Calculated properties

orthorhombic SrNiAl₂ in Cmcm, #63 by MS-B86bl -> density of states within about 0.4 eV of the Fermi energy 0.497 states/eV per atom
Ca2RuRhO6 in C2/m by SevenNet-0 (machine-learned potential) -> VRH shear modulus G 58.26 GPa, E_VRH 153.6 GPa, Poisson's ratio ν_H in the Hill approximation 0.318, longitudinal acoustic velocity (polycrystalline average) 6.311 km/s, polycrystalline shear wave velocity 3.258 km/s, elastic-constant Debye temperature T_D 481.1 K